Simulation summary

Q: What does HSE06 give for tetragonal Cu4O17P4SrTi (P4212, no. 90)?
A: The calculated energy band gap is 4.24 eV.

Q: What does HSE06 give for tetragonal N2PtSr2 (I4/mmm, no. 139)?
A: The calculated energy band gap is 1.25 eV.

Task: estimate the r2SCAN result for orthorhombic AuCuSi (Fmmm, no. 69).
Answer: free-carrier plasma frequency 4.61 eV, √⟨v_F²⟩ 9.41 ×10⁵ m/s, figure of merit ρ_0λ 22.3 ×10⁻¹⁶ Ω m², ħω_p,min 3.78 eV, largest principal plasma frequency 5.35 eV and figure of merit ρλ along the optimal transport axis 17.3 ×10⁻¹⁶ Ω m²

Q: What does r2SCAN give for hexagonal B2Co3Tb (P6/mmm, no. 191)?
A: The nearest-neighbour bond length d(Co–B) is 2.07 angstrom and the nearest-neighbour bond length d(Tb–B) is 2.91 angstrom.

Task: estimate the r2SCAN result for monoclinic AgCa2Pd (P21/m, no. 11).
Answer: imaginary part of the dielectric constant due to interband transitions at 3 eV 6.0 and imaginary part of the dielectric constant due to interband transitions at 5 eV 3.0

Task: estimate the HSE06 result for triclinic Hf15O32Si (P1, no. 1).
Answer: calculated energy gap including spin-orbit interaction 5.80 eV

Q: What does r2SCAN+rVV10 give for orthorhombic NaPdRbSb2 (Cmcm, no. 63)?
A: The CIE 1976 lightness is 77, the CIE 1976 a* coordinate is 0.00, the yellowness (b*) is 12 and the chroma C* is 12.

Q: What does r2SCAN give for trigonal Fe8Nb3Sn (P3m1, no. 156)?
A: The magnetic moment per atom is 1.43 μ_B/atom.

Task: estimate the HSE06 result for monoclinic AgI4Ir (C2/m, no. 12).
Answer: calculated minimum direct band gap 1.85 eV, calculated energy gap including spin-orbit interaction 1.24 eV and calculated smallest same-k valence-to-conduction gap with SOC 1.82 eV

Task: estimate the r2SCAN result for tetragonal AsGeNi2Sr (I4mm, no. 107).
Answer: real permittivity ε′ at 633 nm 0.46 and ε_2 at 633 nm 15

Q: What does r2SCAN+rVV10 shifted to the HSE06 gap give for rhombohedral ISbSrZn (R-3m, no. 166)?
A: The refractive index in the long-wavelength limit is 2.79, the high-frequency dielectric constant ε_∞ is 7.78, the real refractive index (589 nm) is 3.04, the zero-frequency electronic birefringence Δn(0) is 0.259, the birefringence at 589 nm is 0.207 and the photon energy hν at the 1 per micron onset of direct absorption is 1.40 eV.

Task: estimate the r2SCAN+rVV10 result for orthorhombic Cl4ITl (Fddd, no. 70).
Answer: electron effective mass m* 0.80 mₑ

Q: What does r2SCAN+rVV10 give for the Mössbauer hyperfine parameters of 121Sb in orthorhombic ordered K2AuSb0.5As0.5 (Amm2, no. 38)?
A: The Sb Mössbauer isomer shift with respect to InSb is 1.21 mm/s, the e²qQ for Sb is 6.42 mm/s, the electric field gradient V_zz at Sb is -14.7 ×10²¹ V/m² and the Sb-site field-gradient asymmetry parameter is 0.11.

Task: estimate the r2SCAN+rVV10 result for tetragonal ordered Ga0.5Al0.5Sb (P-4m2, no. 115).
Answer: avg. Bader vol. (Ga) 20.6 Å³, avg. Bader vol. (Al) 10.1 Å³ and avg. Bader vol. (Sb) 42.3 Å³

Q: What does r2SCAN+rVV10 give for monoclinic Ba6CuPt2 (C2/m, no. 12)?
A: The elastic stiffness C44 is 5.5 GPa, the elastic stiffness C55 is 6.8 GPa, the elastic stiffness C66 is 7.9 GPa, the elastic stiffness C15 is 2.5 GPa, the elastic stiffness C25 is 2.2 GPa and the elastic stiffness C35 is 4.6 GPa.

Task: estimate the r2SCAN result for orthorhombic GaPt5Zn2 (Pbam, no. 55).
Answer: reflectance at a wavelength of 450 nm 60 %, reflectance at a wavelength of 550 nm 66 %, reflectance at a wavelength of 633 nm 70 % and reflectance at a wavelength of 650 nm 70 %